DFT results

With DFT (r2SCAN), we obtain for Cu2GaAlS4 (copper gallium aluminum sulfide) in I-4 a formation enthalpy of -0.8 eV atom⁻¹.
Calculations on CuSn2Sb3 in Cc with DFT (r2SCAN) yield a formation enthalpy of 0.0 eV atom⁻¹.
With r²SCAN+D4, we obtain for Bi7CdGe8Te20 in P3m1 a formation enthalpy of -0.1 eV atom⁻¹.
With DFT (r2SCAN), we obtain for Y3AgGa3 intermetallic in C2/m a formation enthalpy of -0.7 eV atom⁻¹.
Calculations on Y2MnOs3 intermetallic in P6_3/mmc with DFT (r2SCAN) yield a formation enthalpy of -0.3 eV atom⁻¹.
Calculations on CsErZnTe3 (cesium erbium zinc telluride) in Cmcm with r²SCAN+rVV10 yield a formation enthalpy of -1.3 eV atom⁻¹.
With optB86b-vdW, we obtain for GaZnAsS in R3m a formation enthalpy of -0.6 eV atom⁻¹.
With DFT (r2SCAN), we obtain for Ti2AgSi2 (titanium silver silicide) in C2/m a formation enthalpy of -0.4 eV atom⁻¹.